DFT results

trigonal B3Hf3N (space group P-3m1) by a learned potential, on a structure that the potential relaxed and DFT didn't -> volume after relaxation with a machine-learning interatomic potential instead of DFT 11.33 Å³ per atom, MLIP formation energy (MLIP-relaxed structure, no DFT relaxation) -1.196 eV per atom, MLIP energy above competing phases (MLIP-relaxed structure, no DFT relaxation) 63 meV/atom
Ir2WO6 (space group P321) by a learned potential, on a structure that the potential relaxed and DFT didn't -> volume after relaxation with a machine-learning interatomic potential instead of DFT 10.56 Å³ per atom, MLIP formation energy (MLIP-relaxed structure, no DFT relaxation) -1.338 eV per atom, MLIP energy above competing phases (MLIP-relaxed structure, no DFT relaxation) 87 meV/atom
trigonal Ge2Se3Sn (space group P3m1) by a learned potential, on a structure that the potential relaxed and DFT didn't -> volume after relaxation with a machine-learning interatomic potential instead of DFT 25.43 Å³ per atom, MLIP formation energy (MLIP-relaxed structure, no DFT relaxation) -0.291 eV per atom, MLIP energy above competing phases (MLIP-relaxed structure, no DFT relaxation) 47 meV/atom
orthorhombic Li2Rh3Si5 (space group Ibam) by a learned potential, on a structure that the potential relaxed and DFT didn't -> volume after relaxation with a machine-learning interatomic potential instead of DFT 14.77 Å³ per atom, MLIP formation energy (MLIP-relaxed structure, no DFT relaxation) -0.527 eV per atom, MLIP energy above competing phases (MLIP-relaxed structure, no DFT relaxation) 70 meV/atom
orthorhombic B2Fe5Ir (space group Amm2) by a learned potential, on a structure that the potential relaxed and DFT didn't -> volume after relaxation with a machine-learning interatomic potential instead of DFT 10.33 Å³ per atom, MLIP formation energy (MLIP-relaxed structure, no DFT relaxation) -0.152 eV per atom, MLIP energy above competing phases (MLIP-relaxed structure, no DFT relaxation) 39 meV/atom
Na2YB6C6 (space group P-31m) by a learned potential, on a structure that the potential relaxed and DFT didn't -> volume after relaxation with a machine-learning interatomic potential instead of DFT 10.84 Å³ per atom, MLIP formation energy (MLIP-relaxed structure, no DFT relaxation) -0.167 eV per atom, MLIP energy above competing phases (MLIP-relaxed structure, no DFT relaxation) 137 meV/atom
trigonal ITe2Y3 (space group P-3m1) by a learned potential, on a structure that the potential relaxed and DFT didn't -> volume after relaxation with a machine-learning interatomic potential instead of DFT 28.31 Å³ per atom, MLIP formation energy (MLIP-relaxed structure, no DFT relaxation) -1.209 eV per atom, MLIP energy above competing phases (MLIP-relaxed structure, no DFT relaxation) 203 meV/atom
monoclinic Ca4N9Ta3Ti2 (space group P2/m) by a learned potential, on a structure that the potential relaxed and DFT didn't -> volume after relaxation with a machine-learning interatomic potential instead of DFT 11.55 Å³ per atom, MLIP formation energy (MLIP-relaxed structure, no DFT relaxation) -1.403 eV per atom, MLIP energy above competing phases (MLIP-relaxed structure, no DFT relaxation) 25 meV/atom
orthorhombic B12Li5Si2 (space group Amm2) by a learned potential, on a structure that the potential relaxed and DFT didn't -> volume after relaxation with a machine-learning interatomic potential instead of DFT 10.66 Å³ per atom, MLIP formation energy (MLIP-relaxed structure, no DFT relaxation) -0.156 eV per atom, MLIP energy above competing phases (MLIP-relaxed structure, no DFT relaxation) 84 meV/atom
orthorhombic GeMg4Ni (space group Cmce) by a learned potential, on a structure that the potential relaxed and DFT didn't -> volume after relaxation with a machine-learning interatomic potential instead of DFT 19.55 Å³ per atom, MLIP formation energy (MLIP-relaxed structure, no DFT relaxation) -0.196 eV per atom, MLIP energy above competing phases (MLIP-relaxed structure, no DFT relaxation) 45 meV/atom
orthorhombic B3NSc3 (space group Cmcm) by a learned potential, on a structure that the potential relaxed and DFT didn't -> volume after relaxation with a machine-learning interatomic potential instead of DFT 11.24 Å³ per atom, MLIP formation energy (MLIP-relaxed structure, no DFT relaxation) -1.125 eV per atom, MLIP energy above competing phases (MLIP-relaxed structure, no DFT relaxation) 55 meV/atom
Pd5Ga2O8 (space group P2/m) by a learned potential, on a structure that the potential relaxed and DFT didn't -> volume after relaxation with a machine-learning interatomic potential instead of DFT 11.52 Å³ per atom, MLIP formation energy (MLIP-relaxed structure, no DFT relaxation) -1.121 eV per atom, MLIP energy above competing phases (MLIP-relaxed structure, no DFT relaxation) 31 meV/atom